DFT results

## conversion of surface-bound O<sub>2</sub> to 2 O adatoms on the Rh(111) facet with an EtCp surface density of 1.9 per nm², 1.57 nm² cell
rev-vdW-DF2 results
remark: not checked against measurements
surface reaction energy ΔE, each adsorbate in its own cell: -2.36 eV

## α-cristobalite SiO2(101) with 4.9 single silanols per nm², reaction O-HfCl3* + O → O-HfOCl2* + Cl (ligand's substitution by a radical; following O-H* + HfCl4 → O-HfCl3* + HCl; the grafted Hf is bonded to one O and one OH of the surface), 1.63 nm² cell
RPBE//r2SCAN+rVV10 results
remark: not checked against measurements
reaction energy after desorption of the gaseous product, relative to the separated reactants: -0.15 eV

## CHCHCCH(ads) → CHCCHC(ads) + H(ads) on the Ru(10-11) surface
optB88-vdW//rev-vdW-DF2 results
remark: not checked against measurements
surface reaction energy ΔE, each adsorbate in its own cell: -0.21 eV

## OSiO(ads) → SiO(ads) + O(ads) on the Ir(111) surface
rev-vdW-DF2 results
remark: not checked against measurements
surface reaction energy ΔE, each adsorbate in its own cell: 0.20 eV